r2SCAN gives He migration by the interstitial mechanism in Ni2Si [Pnma] (at the highest saddle for diffusion in three dimensions, He next to 3 Ni and 1 Si) a d$_{min}$(He-Ni) of 1.67 Å, a d$_{min}$(He-Si) of 2.12 Å, a distance from He to the nearest ideal Ni lattice site of 1.37 Å and a site-to-site distance d for the He jump of 2.36 Å.
transition-state theory on PBEsol with r2SCAN+rVV10's prefactor gives one adsorbed O atom on the bare (110) surface of InAs (remark: the same calculation in r2SCAN+rVV10 missed its lab check on barriers; the saddle lies beneath the surface) a single-path hopping rate in the second most favorable direction at 25 °C of 3.6e-14 s⁻¹, a single-path hopping rate in the second most favorable direction at 100 °C of 7e-09 s⁻¹, a single-path hopping rate in the second most favorable direction at 250 °C of 0.0076 s⁻¹ and a single-path hopping rate in the second most favorable direction at 400 °C of 17 s⁻¹.
r2SCAN with half a core hole gives an O atom (neighbours Ga at 1.87 Å (which has 4 O), In at 2.11 Å (5 O), In at 2.19 Å (6 O); 2.53 Å from the defect) at an O vacancy (charge +2; the missing O was bonded to 3 Ga; nearest metals Ga at 1.9 Å, Ga at 2.2 Å, Ga at 2.6 Å, In at 2.8 Å and Ga at 3.1 Å) in amorphous InGaO_x (In/Ga = 1/2) (remark: such values missed their lab check; a learned potential made the glass; includes a lasting rearrangement of the glass) an O K-edge NEXAFS onset shift referenced to the same atom without the defect of 0.00 eV and an O K-edge XANES centroid shift (same atom, with defect minus without) of -0.31 eV.
r2SCAN+rVV10 gives wurtzite AlN with In on 4.17% of the cation sites and Lu on 4.17% of the cation sites (stress-free, one quasi-random Al44In2Lu2N48 cell, uniform polarization reversal through the layered hexagonal structure) an average anion displacement relative to the cations of 1.180 Å and an average effective charge carried by an anion during switching of -2.97 e.
ωB97M-V/C-PCM//B3LYP-D4 gives HF$_{2}$⁻ attack cleaving the Si–O bond of Si(CH$_{3}$)$_{2}$–O in the cyclic cluster Si(CH$_{3}$)$_{2}$O(SiH$_{2}$O)$_{3}$ modelling a low-k organosilicate, in aqueous solution (1 M etchant, 3 more waters treated explicitly, associative channel) (remark: this method missed its lab check; in ωB97M-V/SMD it lies below a neighboring minimum, so is no barrier from that side) a Gibbs free energy ΔG at 25 °C of the second transition state, in which the Si–O bond breaks and H is transferred, referenced to infinitely separated reactants of 73.4 kJ/mol.
r2SCAN gives a substitutional nitrogen impurity (N_O) in an amorphous oxide of Ga and Zn in the atomic ratio 1:1 (at an O position whose bonds measured 1.86 and 1.87 Å to Ga and 1.93 Å to Zn before the defect was introduced) (remark: a learned potential made the glass; not checked against measurements, and a related check on crystals missed; the RPA puts such levels lower in energy; one site in one model) a (-1/+1) thermodynamic transition level below the conduction band edge of 1.49 eV.
r2SCAN+rVV10 predicts that initially bare tetragonal SrTiO3(001), TiO2-ended, after adsorbing 0.8 HCl per nm² (1.21 nm² cell) has a vacuum level shift relative to the unmodified surface, referenced to the electrostatic potential deep in the slab of 0.59 eV.
PBEsol on HSE06 geometries gives the Al–Ta complex (AlSn–TaSn) in tetragonal rutile SnO$_{2}$ (charge +1, spin 1/2, about Cs symmetry, nucleus: Sn with 6 O at 2.05 to 2.10 Å, 4.64 Å from the atom with the most spin, mean of 2 alike) an integrated spin magnetization in the atom's Voronoi volume of -0.001 electrons.
HSE06 on r2SCAN geometries gives an In atom (neighbours O at 2.02, 2.03, 2.03 and 2.14 Å; nearest metal In at 3.35 Å; 3.93 Å from the defect) at an O vacancy holding one H (charge 0; as H on metal; the missing O was bonded to 3 In; nearest metals Ga at 2.0 Å, In at 2.3 Å, In at 2.3 Å, In at 2.6 Å and In at 3.7 Å) in amorphous phase of In-Ga-Zn-O with 4:1:1 cation stoichiometry (remark: not checked against measurements; a learned potential made the glass; the structure isn't a minimum in HSE06; it may ionize in a larger cell; this method's Ga and In couplings were 30 to 70% too small in two measured radicals; the isotropic part lacks core polarization; this form is never the stable one in HSE06) a ¹¹⁵In Fermi contact hyperfine coupling of 93.0 MHz, a smallest-magnitude principal value of the ¹¹⁵In hyperfine tensor of 88.0 MHz, a second-strongest principal hyperfine coupling to the indium-115 nucleus of 88.0 MHz and a largest-magnitude principal value of the ¹¹⁵In hyperfine tensor of 104 MHz.
r2SCAN on HSE06 geometries predicts that Sc on Al's site in α-Al2O3 [R-3c] (charge +1, spin 1/2, about C1 symmetry, nucleus: Sc with 6 O at 1.98 to 2.12 Å, part of the defect, 4.29 Å from the atom with the most spin) (remark: transition-metal guests' couplings missed their lab check) has a Fermi contact hyperfine coupling of ⁴⁵Sc of 5.01 MHz and an anisotropic hyperfine constant b of ⁴⁵Sc (A∥ = a + 2b) of 2.48 MHz.
PBEsol gives wurtzite AlN with Zn on 16.7% of the cation sites and Ge on 16.7% of the cation sites (stress-free, one quasi-random Al32Zn8Ge8N48 cell, lowest unconstrained path found for polarization reversal in 48 formula units) (remark: not checked against measurements) a ferroelectric switching barrier of 84.3 meV per formula unit.
PBEsol predicts that the band of the symmetric W-C stretch of C bonded to Mo, O and three W (mixed with the skeletal bend at C bonded to Mo, O and three W; the higher in wavenumber of 2 such; one mode per cell) at the reacting site after the step Mo(CO)6 → Mo(CO)5* + CO* on bare W(110) (1.1 nm² cell) (remark: not checked against measurements; the product may have lower forms) has a per-cell infrared absorption intensity for light polarized normal to the surface of 25 km/mol.